Simulation summary

Crystal & Method & Ramsey dephasing time [µs] \\
\hline
NV⁻ center with one side and one back Sn atom in 3C-SiC containing 4.9% ¹³C and 2.5% ²⁹Si under (+1.2, +0.6, 0)% strain & r²SCAN hyperfine tensors in a cluster-correlation expansion (single nuclei) & 0.410 \\
NV⁻ defect in diamond containing 1.4% carbon-13 and strained by (−1.8, −1.8, −1.8)% & r²SCAN hyperfine tensors in a cluster-correlation expansion (single nuclei) & 0.785 \\